First-principles data

r2SCAN+rVV10 shifted to the HSE06 gap gives Rb2Ag2ZrSe4 (rubidium silver zirconium selenide) (space group C222) a refractive index at 589 nm (along a) of 2.49, a refractive index at 589 nm (along b) of 2.46 and a refractive index at 589 nm (along c) of 2.47.